Simulation summary

Within PBE+D3(BJ), a 2D sheet of Bi3Se4 (#166) (thickness 1 layer) is found to have an average nearest-neighbor distance of 2.904 Å, a vertical height h between the lowest and highest atoms of 10.02 Å and an a of 4.292 Å.
Within PBEsol, a (11-20)-oriented WZ GaAs surface (8.0 Å thick layer) is found to have an average nearest-neighbor distance of 2.421 Å, a distance between the top and bottom atomic planes of the slab of 6.420 Å and a minimum atomic pair distance r_min of 2.403 Å.
a (11-20)-oriented GeMg2Se3 surface (#164) (5.9 Å thick layer) was studied in PBE, where its average nearest-neighbor distance equals 2.694 Å, its distance between the top and bottom atomic planes of the slab equals 4.018 Å and its minimum atomic pair distance r_min equals 2.657 Å.
Within PBE, a (001)-oriented PdSi surface (#198) (9.8 Å thick layer) is found to have an average nearest-neighbor distance of 2.496 Å, a distance between the top and bottom atomic planes of the slab of 8.086 Å and a minimum atomic pair distance r_min of 2.423 Å.
The (010) surface of La2S3 (Pnma) (6.1 Å film) was studied in LDA, where its average nearest-neighbor distance equals 2.758 Å, its distance between the top and bottom atomic planes of the slab equals 5.290 Å and its minimum atomic pair distance r_min equals 2.667 Å.
Within PBE, a (11-20)-oriented Ga3SbAs2 surface (#156) (8.4 Å thick layer) is found to have an average nearest-neighbor distance of 2.506 Å, a distance between the top and bottom atomic planes of the slab of 7.276 Å and a minimum atomic pair distance r_min of 2.459 Å.
Within PBE, a (11-20) surface slab of Bi (~9 Å thick, outermost Bi replaced by Ge) is found to have an average nearest-neighbor distance of 2.669 Å, a vertical height h between the lowest and highest atoms of 5.964 Å and a dNN between a substituted site and the rest of the film of 2.843 Å.
a (110)-oriented Ni3CoB2 surface (#42) (7.2 Å thick layer) was studied in PBEsol, where its average nearest-neighbor distance equals 2.019 Å, its distance between the top and bottom atomic planes of the slab equals 6.326 Å and its minimum atomic pair distance r_min equals 1.972 Å.
a (110)-oriented HfGeTe4 surface (#36) (7.7 Å thick layer) was studied in PBEsol, where its average nearest-neighbor distance equals 2.711 Å, its distance between the top and bottom atomic planes of the slab equals 7.501 Å and its minimum atomic pair distance r_min equals 2.574 Å.
Within r²SCAN, a (010)-oriented Al2Ni2CoTi surface (#38) (8.1 Å thick layer) is found to have an average nearest-neighbor distance of 2.357 Å, a distance between the top and bottom atomic planes of the slab of 6.303 Å and a minimum atomic pair distance r_min of 2.260 Å.
a (10-10)-oriented MoVO2 surface (#164) (7.1 Å thick layer) was studied in PBE (remark: doubtful: the cells may differ in a second way, such as a distortion that only some of them made, so their differences needn't come from the stated change), where its average nearest-neighbor distance equals 2.034 Å, its distance between the top and bottom atomic planes of the slab equals 6.586 Å and its minimum atomic pair distance r_min equals 1.894 Å.
The (001) surface of CoIr2 (C2/c) (4.3 Å film) was studied in PBEsol, where its average nearest-neighbor distance equals 2.529 Å, its distance between the top and bottom atomic planes of the slab equals 2.095 Å and its minimum atomic pair distance r_min equals 2.498 Å.
Within r²SCAN, a (010)-oriented TaTlS3 surface (#62) (5.2 Å thick layer) is found to have an average nearest-neighbor distance of 2.380 Å, a distance between the top and bottom atomic planes of the slab of 6.631 Å and a minimum atomic pair distance r_min of 2.179 Å.
a (10-11)-oriented ilmenite-type KSbO3 surface (4.5 Å thick layer) was studied in r²SCAN, where its average nearest-neighbor distance equals 2.070 Å, its distance between the top and bottom atomic planes of the slab equals 3.568 Å and its minimum atomic pair distance r_min equals 1.844 Å.
a (10-10)-oriented FePt surface (#166) (6.3 Å thick layer) was studied in PBE, where its average nearest-neighbor distance equals 2.563 Å, its distance between the top and bottom atomic planes of the slab equals 5.417 Å and its minimum atomic pair distance r_min equals 2.474 Å.
Within PBEsol, a (100)-oriented NiPtGeSi surface (#31) (5.3 Å thick layer) is found to have an average nearest-neighbor distance of 2.321 Å, a distance between the top and bottom atomic planes of the slab of 3.586 Å and a minimum atomic pair distance r_min of 2.232 Å.
The (110) surface of Ni3Sn4 (C2/m) (7.6 Å film) was studied in r²SCAN, where its average nearest-neighbor distance equals 2.528 Å, its distance between the top and bottom atomic planes of the slab equals 6.948 Å and its minimum atomic pair distance r_min equals 2.496 Å.
The (100) surface of CaPd2As2 (I4/mmm) (4.3 Å film) was studied in PBEsol, where its average nearest-neighbor distance equals 2.512 Å, its distance between the top and bottom atomic planes of the slab equals 2.586 Å and its minimum atomic pair distance r_min equals 2.432 Å.
Within PBEsol, the (110) surface of Heusler VMn2Al (Fm-3m) (6.1 Å film) (remark: doubtful) is found to have an average nearest-neighbor distance of 2.463 Å, a distance between the top and bottom atomic planes of the slab of 4.455 Å and a minimum atomic pair distance r_min of 2.436 Å.
Within PBE+D3(BJ), a 2D sheet of TiSSe (#156) (thickness 1 layer) is found to have an average nearest-neighbor distance of 2.456 Å, a vertical height h between the lowest and highest atoms of 2.996 Å and an a of 3.426 Å.
a (110)-oriented Pb5S4Se surface (#139) (11.8 Å thick layer) was studied in LDA, where its average nearest-neighbor distance equals 2.767 Å, its distance between the top and bottom atomic planes of the slab equals 9.023 Å and its minimum atomic pair distance r_min equals 2.731 Å.
a (11-20)-oriented ZnMg2O3 surface (#164) (4.5 Å thick layer) was studied in PBEsol, where its average nearest-neighbor distance equals 2.029 Å, its distance between the top and bottom atomic planes of the slab equals 2.921 Å and its minimum atomic pair distance r_min equals 1.985 Å.
The (11-20) surface of NbMo2CN2 (P3m1) (8.8 Å film) was studied in PBE, where its average nearest-neighbor distance equals 2.106 Å, its distance between the top and bottom atomic planes of the slab equals 7.301 Å and its minimum atomic pair distance r_min equals 2.007 Å.
a (010)-oriented ZrHfSi2 surface (#26) (5.3 Å thick layer) was studied in PBE, where its average nearest-neighbor distance equals 2.567 Å, its distance between the top and bottom atomic planes of the slab equals 4.223 Å and its minimum atomic pair distance r_min equals 2.424 Å.
Within PBE, a (100)-oriented SnTiAs2Te2 surface (#44) (7.3 Å thick layer) is found to have an average nearest-neighbor distance of 2.673 Å, a distance between the top and bottom atomic planes of the slab of 7.024 Å and a minimum atomic pair distance r_min of 2.439 Å.
Within PBE, a (10-10) film of CuNiTe2 (about 7 Å thick, with S for the outermost Te) is found to have an average nearest-neighbor distance of 2.508 Å, a vertical height h between the lowest and highest atoms of 4.866 Å and a dNN between a substituted site and the rest of the film of 2.509 Å.
a (110)-oriented Mo surface (#229) (6.7 Å thick layer) was studied in PBE, where its average nearest-neighbor distance equals 2.668 Å, its distance between the top and bottom atomic planes of the slab equals 4.301 Å and its minimum atomic pair distance r_min equals 2.668 Å.
a (11-20)-oriented InTaS2 surface (#187) (9.8 Å thick layer) was studied in PBEsol, where its average nearest-neighbor distance equals 2.511 Å, its distance between the top and bottom atomic planes of the slab equals 8.442 Å and its minimum atomic pair distance r_min equals 2.345 Å.
Within r²SCAN, a (10-10)-oriented AlSc2 surface (#194) (8.4 Å thick layer) is found to have an average nearest-neighbor distance of 2.866 Å, a distance between the top and bottom atomic planes of the slab of 7.195 Å and a minimum atomic pair distance r_min of 2.732 Å.
Within PBE, a (010)-oriented TiHfSi2 surface (#11) (7.4 Å thick layer) is found to have an average nearest-neighbor distance of 2.506 Å, a distance between the top and bottom atomic planes of the slab of 5.780 Å and a minimum atomic pair distance r_min of 2.384 Å.
a (010)-oriented Sr3As4 surface (#43) (8.9 Å thick layer) was studied in r²SCAN, where its average nearest-neighbor distance equals 2.768 Å, its distance between the top and bottom atomic planes of the slab equals 7.328 Å and its minimum atomic pair distance r_min equals 2.469 Å.
a (010)-oriented CoB surface (#63) (14.3 Å thick layer) was studied in PBEsol, where its average nearest-neighbor distance equals 1.947 Å, its distance between the top and bottom atomic planes of the slab equals 12.62 Å and its minimum atomic pair distance r_min equals 1.842 Å.